PBEsol gives the AlN/GaN heterojunction at −2.4% strain with NbN as the gate, a 7 ML barrier and In in atomic plane 3 of the channel (remark: planes in order from the GaN) a sheet density of 18.2 10¹²/cm², a ⟨ΦB⟩ of 1.79 eV, a minimum nitride-plane buckling of 0.60 Å, a 2DEG depth of 5.76 Å and a subband spacing of 1.18 eV.

PBEsol predicts that the −2.4%-strained heterostructure on GaN with the barrier sequence (AlN)_13(GaN)_1, a top contact of TiC and In incorporated in channel plane 2 (remark: planes in order from the GaN) has a sheet density of 17.6 10¹²/cm², a ⟨ΦB⟩ of 2.40 eV, a minimum nitride-plane buckling of 0.60 Å, a 2DEG depth of 3.63 Å and a subband spacing of 1.06 eV.